DFT results

Formula & Symmetry & Theory & Average distance from Ir to its 4 nearest neighbors [Å] \\
\hline
Mn$_{2}$CoIrSi$_{2}$ & Pmc2$_{1}$ & DFT (LDA) & 2.351 \\